formula  system  method  remark  result
terbium-doped tetragonal HfO2 (space group P42/nmc) with Tb on 6.25% of its cation sites and compensating vacancies on 1.56% of its O sites  stress-free, one quasi-random Hf30Tb2O63 cell  r2SCAN+rVV10  not checked against measurements  ε∞ (mean) 4.73
amorphous ternary oxide containing gallium and zinc in a mole ratio of 2 to 1  O atom (bonded to 3 Ga; 3.17 Å from the defect) at an O vacancy (charge 0; the missing O was bonded to 2 Ga and 1 Zn; nearest metals Ga at 1.5 Å, Ga at 1.7 Å, Zn at 2.6 Å, Zn at 3.2 Å and Ga at 3.6 Å)  DFT-r2SCAN  not checked against measurements; a learned potential made the glass; with the core hole its sign may differ  initial-state O 1s binding energy relative to the average for oxygen in the defect-free film -0.28 eV; O 1s BE shift (initial state only, same atom, defective minus pristine) -0.15 eV
a-In–Ga–Zn–O with cation ratio In:Ga:Zn = 3:2:1  O atom (bonded to 2 In and 1 Ga at 1.81 to 2.16 Å), defect-free, quenched sample 3  HSE06 on r2SCAN geometries  such values missed their lab check; a learned potential made the glass  ¹⁷O quadrupolar coupling constant C_Q 5.60 MHz
hydroxylated monoclinic-phase HfO2(-111) at 2.3 terminal plus 2.3 bridging OH per nm²  reaction O-H* + O-Mg(OH)* → (O)2Mg* + H2O (condensation; following O-H* + MgCp2 → O-Mg(C5H5)* + CpH and then O-Mg(C5H5)* + H2O → O-Mg(OH)* + CpH; the grafted Mg is bonded to two O and one OH of the surface), 1.31 nm² cell  rev-vdW-DF2//r2SCAN+rVV10  not checked against measurements  ΔE_rxn (to separated products) 2.48 eV; energy of reaction to the adsorbed products, without desorption 1.27 eV; ΔE for desorption of the volatile product 1.21 eV